1. amorphous SiO2 with 4.1 OH per nm², MoO2Cl2 adsorbed on a full inhibitor layer of butanoic acid (bound by nPrCOOH + OH* → C4H7O2* + H2O; 3.4 per nm²), 1.45 nm² cell, gas at 10 Pa: transition-state theory on HSE06-D3(BJ)//r2SCAN+rVV10 (remark: not checked against measurements; one patch of a glass that a learned potential made; the slab has a lower form; with estimated vibrations) log10 of the equilibrium fractional coverage by the intact molecule, ignoring reactions (400 °C) -7.5
2. bare W(110), trichloro(cyclopentadienyl)hafnium adsorbed, 1.13 nm² cell, gas at 10 Pa: transition-state theory on r2SCAN+rVV10 (remark: the adsorbed molecule has a nearly broken bond) log10 of the equilibrium fractional coverage by the intact molecule, ignoring reactions (250 °C) 0.0
3. Mo(110) (clean surface), HfCl4 adsorbed, supercell area 1.12 nm², p_gas = 10 Pa: transition-state theory on optB88-vdW//r2SCAN+rVV10 (remark: not checked against measurements) log10 of the equilibrium fractional coverage by the intact molecule, ignoring reactions (250 °C) 0.0
4. a-Si3N4 with 4.3 NH2/nm² and 4.3 NH/nm², bis(ethylbenzene)molybdenum adsorbed on a full inhibitor layer of acetylacetone (enol) (bound by Hacac + NH2* → C5H7O2* + NH3; 3.4 per nm²), supercell area 1.16 nm², p_gas = 10 Pa: transition-state theory on r2SCAN+rVV10 (remark: not checked against measurements; one patch of a glass that a learned potential made; the slab has a lower form; with estimated vibrations) log10 of the equilibrium fractional coverage by the intact molecule, ignoring reactions (250 °C) -7.2
5. Ru(0001) (clean surface), H2O adsorbed on a full inhibitor layer of butylphosphonic acid (bound by BuPO3H2 → PC4H10O3* + ½ H2; 5.7 per nm²), supercell area 1.57 nm², p_gas = 10 Pa: transition-state theory on rev-vdW-DF2//r2SCAN+rVV10 (remark: r2SCAN+rVV10 missed its lab check on layers' densities and losses; includes a rearrangement of the surface) log10 of the equilibrium fractional coverage by the intact molecule, ignoring reactions (250 °C) -7.8
6. amorphous Al2O3 with 7.2 OH per nm², Mo(CO)6 adsorbed on a full inhibitor layer of iodoethane (bound by EtI + H* → C2H5* + HI; 4.5 per nm²), 1.11 nm² cell, gas at 10 Pa: transition-state theory on rev-vdW-DF2//r2SCAN+rVV10 (remark: not checked against measurements; one patch of a glass that a learned potential made; the slab has a lower form; with estimated vibrations) log10 of the equilibrium fractional coverage by the intact molecule, ignoring reactions (250 °C) -8.6
7. clean TiN(100) surface, MoCl5 adsorbed on a full inhibitor layer of pyridine (bound by pyridine → C5H4N* + ½ H2; 4.5 per nm²), less one molecule per cell,, supercell area 1.78 nm², p_gas = 10 Pa: transition-state theory on optB88-vdW//r2SCAN+rVV10 (remark: not checked against measurements; with estimated vibrations) log10 of the equilibrium fractional coverage by the intact molecule, ignoring reactions (400 °C) 0.0
8. non-crystalline HfO2 with 6.7 surface OH groups per square nanometer, (tert-butyl)(dimethylamino)dimethylsilane adsorbed, supercell area 1.19 nm², p_gas = 10 Pa: transition-state theory on ωB97M-V//r2SCAN+rVV10 (remark: not checked against measurements; one patch of a glass that a learned potential made) log10 of the equilibrium fractional coverage by the intact molecule, ignoring reactions (250 °C) -4.3